DFT results

Q: What does r²SCAN+D3(BJ) give for HfZrSe<sub>2</sub>Te<sub>2</sub> (space group C2/m, No. 12) (-1.6% biaxial strain in the (100) plane)?
A: The lowest optical-branch frequency at the BZ center (negative for an imaginary mode) is 63.98 cm-1.